Calculated properties

Nb6MoRu (100) surface (space group I4/mmm, no. 139), 9.1 Å thick film | SevenNet-0 (machine-learned potential) | surface energy γ: 2.27 J/m2
WMo3Se4Te4 (space group Cm, no. 8), freestanding sheet, 2-layer-thick film | rVV10 (remark: doubtful) | electron affinity (EA): 4.86 eV
Mo, (001)-oriented film, around 8 angstroms thick, outermost molybdenum swapped out for tungsten | DFT (r2SCAN) | mean density of states in a window of roughly ±0.2 eV centred on E_F: 0.815 states/eV per atom
Cd3S2Te (space group P63mc), neutral Cd-on-Te antisite, 48-atom cell | DFT-LDA | largest local spin magnetic moment μ_spin: 0.000 Bohr magnetons